Calculated properties

tetragonal NaAlH4 (I4_1/a, #88) by optB86b-vdW → ρ 1.32 g/cm^3, formation energy with respect to competing phases -19 meV per atom; vs experimental value: density = 1.27 g/cm³
SrAl2O(BO3)2 (R-3c) by r2SCAN → ρ 2.73 g/cm^3, formation energy with respect to competing phases 22 meV per atom, atomisation energy per atom 6.50 eV atom⁻¹
trigonal La2Sc2O (P-3m1, #164) by r2SCAN → ρ 5.51 g/cm^3, formation energy with respect to competing phases 159 meV per atom, atomisation energy per atom 4.88 eV atom⁻¹, DOS at the Fermi level 1.18 per eV per atom
CeMg4Rh2 (P42/mnm) by r2SCAN → ρ 5.07 g/cm^3, formation energy with respect to competing phases -3 meV per atom, atomisation energy per atom 3.58 eV atom⁻¹, DOS at the Fermi level 0.66 per eV per atom
tetragonal ordered BeSe0.5S0.5 (P-4m2, #115) by r2SCAN → ρ 3.40 g/cm^3, formation energy with respect to competing phases 16 meV per atom, atomisation energy per atom 4.33 eV atom⁻¹
tetragonal AgCuZnSiTe4 (I-4, #82) by r2SCAN+rVV10 → ρ 5.80 g/cm^3, formation energy with respect to competing phases 28 meV per atom, atomisation energy per atom 3.16 eV atom⁻¹
rhombohedral La2PtAl6Ge4 (R-3m, #166) by r2SCAN → ρ 5.58 g/cm^3, formation energy with respect to competing phases -2 meV per atom, atomisation energy per atom 4.58 eV atom⁻¹, DOS at the Fermi level 0.23 per eV per atom
monoclinic Fe7Ga3 (C2/m, #12) by r2SCAN → ρ 8.06 g/cm^3, formation energy with respect to competing phases 18 meV per atom, atomisation energy per atom 4.22 eV atom⁻¹, DOS at the Fermi level 0.42 per eV per atom
monoclinic Sc3AsTe3 (P2_1/m, #11) by r2SCAN+rVV10 → ρ 5.28 g/cm^3, formation energy with respect to competing phases 48 meV per atom, atomisation energy per atom 4.76 eV atom⁻¹, DOS at the Fermi level 0.111 per eV per atom
Ni5O4(AsO4)2 (C2/m) by r2SCAN → ρ 5.27 g/cm^3, formation energy with respect to competing phases 39 meV per atom, atomisation energy per atom 4.47 eV atom⁻¹, DOS at the Fermi level 0.24 per eV per atom
rhombohedral InSnS3 (R-3, #148) by r2SCAN+rVV10 → ρ 4.63 g/cm^3, formation energy with respect to competing phases 130 meV per atom, atomisation energy per atom 3.59 eV atom⁻¹
monoclinic Na3CrF6 (P2_1/c, #14) by r2SCAN → ρ 3.22 g/cm^3, formation energy with respect to competing phases -40 meV per atom, atomisation energy per atom 4.30 eV atom⁻¹
monoclinic Na2ZnSnO4 (Pc, #7) by r2SCAN → ρ 4.20 g/cm^3, formation energy with respect to competing phases 122 meV per atom, atomisation energy per atom 4.01 eV atom⁻¹
orthorhombic NaBaSn2 (Pnma, #62) by r2SCAN+rVV10 → ρ 4.83 g/cm^3, formation energy with respect to competing phases -20 meV per atom, atomisation energy per atom 3.18 eV atom⁻¹, DOS at the Fermi level 0.25 per eV per atom
tetragonal ordered HgSe0.5S0.5 (I-42d, #122) by r2SCAN+rVV10 → ρ 7.80 g/cm^3, formation energy with respect to competing phases 36 meV per atom, atomisation energy per atom 2.01 eV atom⁻¹, DOS at the Fermi level 0.01 per eV per atom
Mg2CdO3 (Immm) by r2SCAN → ρ 5.41 g/cm^3, formation energy with respect to competing phases 84 meV per atom, atomisation energy per atom 4.49 eV atom⁻¹
Y4Au3Ge (Pmm2) by r2SCAN → ρ 8.88 g/cm^3, formation energy with respect to competing phases 22 meV per atom, atomisation energy per atom 4.78 eV atom⁻¹, DOS at the Fermi level 0.55 per eV per atom
orthorhombic Sr3AlSb3 (Cmce, #64) by r2SCAN+rVV10 → ρ 4.56 g/cm^3, formation energy with respect to competing phases -25 meV per atom, atomisation energy per atom 3.64 eV atom⁻¹; vs experimental value: density = 4.58 g/cm³ (orthorhombic, calculated from the unit cell, X-ray diffraction)
trigonal PbMn2Cl6 (P-31m, #162) by r2SCAN+U+rVV10 → ρ 3.85 g/cm^3, formation energy with respect to competing phases 18 meV per atom
monoclinic LiNi2Al8 (P2_1/c, #14) by r2SCAN → ρ 3.49 g/cm^3, atomisation energy per atom 3.92 eV atom⁻¹, DOS at the Fermi level 0.24 per eV per atom
tetragonal ordered InAs0.5P0.5 (P-4m2, #115) by r2SCAN+rVV10 → ρ 5.20 g/cm^3, formation energy with respect to competing phases 5 meV per atom, atomisation energy per atom 3.33 eV atom⁻¹
tetragonal ScTi2W (P4/mmm, #123), NSP calculation by r2SCAN → ρ 7.29 g/cm^3, atomisation energy per atom 5.23 eV atom⁻¹, DOS at the Fermi level 1.412 per eV per atom
cubic Pd3Pb2S2 (I2_13, #199) by r2SCAN+rVV10 → ρ 9.17 g/cm^3, formation energy with respect to competing phases 11 meV per atom, atomisation energy per atom 4.13 eV atom⁻¹, DOS at the Fermi level 0.33 per eV per atom; vs experimental value: Pd3Pb2S2 (laflammeite, monoclinic): density = 9.41 g/cm³ (natural mineral, calculated from X-ray cell)
monoclinic Ca3ZnSi2 (P2_1/m, #11) by r2SCAN → ρ 2.82 g/cm^3, formation energy with respect to competing phases 62 meV per atom, atomisation energy per atom 3.32 eV atom⁻¹, DOS at the Fermi level 0.10 per eV per atom